DFT results

trigonal selenium(10-10) with an orthorhombic InGaN2(010) [wurtzite (10-10)] overlayer; r2SCAN+rVV10; work of separation W_sep: 1.06 J m⁻²; shortest film–substrate distance: 1.90 angstrom; interface dipole barrier: -0.77 eV